Compound, Symmetry, System, Theory, Remark, Formation energy [eV]
Y2ZrN3, I4/mmm, "neutral O interstitial, 30-atom cell, from the pure elements", hybrid DFT (HSE06), doubtful: it includes the strain energy of another functional's geometry, -1.49
In6P2AsSb3, Pmm2, "neutral phosphorus vacancy (VP) (site 1 of 2), vs. pure elements, 24 atoms/cell", DFT (r2SCAN), -, 2.22